Computed values

| compound | case | method | remark | result |
|---|---|---|---|---|
| SiH3(NMe2) adsorbed on fluorinated anatase TiO2(001), with 4.7 terminal F per nm² | coverage 0.78 per nm², intact | r2SCAN+rVV10 | not checked against measurements; the real surface's reconstruction is left out | adsorption energy, defined as E(adsorbate/surface) − E(surface) − E(free adsorbate) -1.43 eV |
| Ni(Me-amd)2 adsorbed on Al-terminated NiAl(100) | Me-amd: N,N'-dimethylacetamidinate | rev-vdW-DF2 | this method missed its lab check; some starts fell apart, so it may be short-lived | energy of adsorption (negative = exothermic) -6.32 eV; E_f (vs. Ni(s), CH₄(g), NH₃(g), H₂(g)) 4.12 eV |